HSE06 gives Sc2O3 (space group R-3c) a calculated energy gap of 6.07 eV. Experiment gives Sc2O3 (cubic, Ia-3) a band gap of 6.0 eV.
HSE06@PBE predicts that the (010) surface of Ge5Si (space group Imm2) (6.1 Å film, hydrogen-capped) has a calculated energy gap of 1.88 eV.
PBE predicts that rhombohedral YTaMo3W (space group R3m) has a calculated energy gap of 0.00 eV.
HSE06@PBE gives rutile GeO2 (001) (thickness t = 5.8 Å) a calculated energy gap of 3.95 eV. Experimentally, bulk GeO2 (rutile, P42/mnm) has a band gap of 4.68 eV.
HSE06 predicts that rhombohedral PbSnSTe (11-20) (space group R3m) (thickness t = 8.6 Å) has a calculated energy gap of 1.30 eV.
PBEsol gives monoclinic Ga2GeSiO7 (space group Cm) a calculated energy gap of 3.06 eV.
PBE predicts that the (11-20) surface of LaYO3 (space group P3m1) (7.6 Å film) has a calculated energy gap of 2.81 eV.
HSE06@PBE predicts that the (11-20) surface of K4PtPd (space group R-3m) (5.4 Å film) has a calculated energy gap of 1.23 eV.
LDA predicts that the (010) surface of cotunnite-type CaH2 (space group Pnma) (5.3 Å film) has a calculated energy gap of 3.16 eV.
PBE predicts that monoclinic InGa2Al3PN5 (space group Cm) has a calculated energy gap of 0.00 eV.
LDA gives 2H-MoTe2 (space group P63/mmc) a calculated energy gap of 0.62 eV. As measured, MoTe2 (P63/mmc) has a band gap of 1.0 eV (2H).
LDA (VWN) gives a sheet of HfO2 (space group P-3m1) (2 layers) a calculated energy gap of 4.57 eV. In the lab, bulk HfO2 (phase not stated) shows a band gap of 5.68 eV.